Crystal  Space group  Functional  Principal EFG component V_zz at the Sc site [×10²¹ V/m²]  Scandium electric field gradient (EFG) asymmetry parameter  Sc quadrupolar coupling magnitude [MHz]  Position of the highest-frequency peak in the scandium NQR spectrum [MHz]  Principal EFG component V_zz at the Hf site [×10²¹ V/m²]  Hafnium electric field gradient (EFG) asymmetry parameter
ScHfGa3  Cmcm  r2SCAN  -1.94  0.39  10.3  2.17  -13.5  0.38